{"formula": "BaIrSi", "sg": "P2_13", "xc": "r2SCAN, from the optical spectrum", "Drude plasma energy ħω_p [eV]": 2.91}
{"formula": "RbSeO2F", "sg": "P31", "xc": "a fit to the RPA's screening (on r2SCAN's bands)", "inverse range of the dielectric screening [Å⁻¹]": 1.32}
{"formula": "TiB2", "sg": "I41/amd", "xc": "r²SCAN", "magnetization M [μB per atom]": 0.00}
{"formula": "CaSbS2I", "sg": "C2/m", "xc": "r2SCAN+rVV10", "frequency of the lowest-lying optical mode [cm⁻¹]": 20, "frequency of the highest optical mode at the Γ point (LO–TO splitting included) [cm⁻¹]": 339}
{"formula": "ZnMoN2", "sg": "P6_3mc", "case": "carriers: both", "xc": "HSE06 with spin-orbit coupling where it matters", "conduction-band effective mass [m0]": 0.58}
{"formula": "BaLaFeO4", "sg": "I4mm", "xc": "r²SCAN", "magnetization M [μB per atom]": 0.00}
{"formula": "Tl2Cu2TiSe4", "sg": "P4_2/mcm", "case": "temperature: 300", "xc": "Boltzmann equation in PET-MAD, on a structure that the potential relaxed and DFT didn't", "mean LTC at 300 K (phonon Boltzmann equation, machine-learned force field) [W m-1 K-1]": 0.45, "lattice thermal conductivity (LTC) along the highest-LTC direction, MLFF-based BTE, 300 K [W m-1 K-1]": 0.57, "lattice contribution to the thermal conductivity at 300 K, minimized over direction (Boltzmann equation, ML interatomic potential) [W m-1 K-1]": 0.21, "lattice thermal conductivity anisotropy ratio κ_max/κ_min at 300 K (BTE, machine-learned potential)": 2.72, "MLIP-BTE average κ_lat at 300 K with no isotope scattering [W m-1 K-1]": 0.45, "average phonon linewidth as a percentage of frequency at 300 K from a BTE calculation with a machine learning potential (MLP) [%]": 7.1}
{"formula": "BiAl(BO3)2", "sg": "C2", "xc": "r2SCAN+D3", "magnetization M [μB per atom]": 0.00}
{"formula": "SrIrN", "sg": "P4/mmm", "xc": "rev-vdW-DF2", "volume [Å3/atom]": 18.8}
{"formula": "Ba3In2N4", "sg": "Pnna", "xc": "r²SCAN", "density [g/cc]": 6.26, "energy above the lowest-energy combination of other phases [meV per atom]": 198, "E_coh [eV atom⁻¹]": 3.81}
{"formula": "CaTi3Bi4", "sg": "Fmmm", "xc": "r²SCAN", "ω_log (r2SCAN) [meV]": 15.8, "r2SCAN-calculated λ × mean-squared phonon energy [meV²]": 103}
{"formula": "Bi2CdTiO6", "sg": "R3", "xc": "HSE", "calculated direct gap E_g^dir [eV]": 4.12, "density [g/cc]": 8.01, "energy above the lowest-energy combination of other phases [meV per atom]": 37}
{"formula": "TlSbS4", "sg": "P4/nbm", "xc": "HSE", "calculated direct gap E_g^dir [eV]": 1.16}
{"formula": "BaNi2H6", "sg": "P6/mmm", "xc": "r²SCAN", "enthalpy of formation [eV atom⁻¹]": -0.33}
{"formula": "Sr2BeSi2O7", "sg": "P-42_1m", "xc": "r2SCAN, Reuss's bound at 300 K", "r2SCAN-calculated K_Reuss at 300 K [GPa]": 107.7}
{"formula": "Y2PbC", "sg": "P63/mmc", "xc": "r2SCAN+rVV10", "calculated band gap [eV]": 0.00}